| Crystal | Case | Theory | Remark | Mean S-Nb ICOHP (added S bonded to 4 Nb) [eV] | Mean S-Nb bond order ICOBI (added S bonded to 4 Nb) |
|---|---|---|---|---|---|
| initially clean Nb(110) after adsorption of 3.3 S atoms per nm² | 0.92 nm² slab cell | r2SCAN+rVV10 | from a provisional projection | -2.75 | 0.47 |